First-principles data

Pt$_{2}$PdTe$_{6}$ (P$\bar{3}$1m) | HSE06 | computed monolayer bandgap E$_{g}$ 0.79 eV
Hg2P2Se6 (C2/c) | HSE06 | computed monolayer bandgap E$_{g}$ 2.28 eV
PdCl2 (P21/c) | HSE06 | computed monolayer bandgap E$_{g}$ 2.53 eV
MnCl$_{2}$ (R$\bar{3}$m) | HSE06 | computed monolayer bandgap E$_{g}$ 4.67 eV
VOBr (Pmmn) | HSE06 | computed monolayer bandgap E$_{g}$ 2.81 eV
C$_{6}$H$_{5}$O$_{7}$PSSn$_{2}$ (P$\bar{1}$) | HSE06 | computed monolayer bandgap E$_{g}$ 4.60 eV
NdBr$_{3}$ (Cmcm) | r²SCAN+rVV10 (remark: 4f levels left out) | computed monolayer bandgap E$_{g}$ 3.40 eV
Sm(NH$_{2}$SO$_{3}$)$_{3}$·H$_{2}$O (P$\bar{1}$) | HSE06 (remark: 4f levels left out) | computed monolayer bandgap E$_{g}$ 6.91 eV
C$_{7}$H$_{14}$AgF$_{3}$O$_{3}$S$_{4}$Si (P2$_{1}$) | HSE06 | computed monolayer bandgap E$_{g}$ 4.64 eV
YTeO$_{6}$N (Cmce) | HSE06 | computed monolayer bandgap E$_{g}$ 4.74 eV
C$_{6}$H$_{4}$Cl$_{2}$CuN$_{2}$S (P2$_{1}$/m) | HSE06 | computed monolayer bandgap E$_{g}$ 2.62 eV
Be$_{2}$PbTl$_{2}$F$_{8}$ (R$\bar{3}$m) | HSE06 | computed monolayer bandgap E$_{g}$ 6.36 eV
RhNi$_{2}$Se$_{6}$ (C2/m) | r²SCAN+rVV10 | computed monolayer bandgap E$_{g}$ 0.00 eV
SnCaS$_{2}$F (P4/nmm) | r²SCAN+rVV10 | computed monolayer bandgap E$_{g}$ 0.00 eV
NiO$_{2}$ (R$\bar{3}$m) | r²SCAN+U+rVV10 | computed monolayer bandgap E$_{g}$ 2.19 eV | computed lowest single-layer direct bandgap 2.30 eV
TlF (Pbcm) | r²SCAN+rVV10 | computed monolayer bandgap E$_{g}$ 3.98 eV | computed lowest single-layer direct bandgap 4.04 eV | computed monolayer band gap with spin-orbit coupling 3.81 eV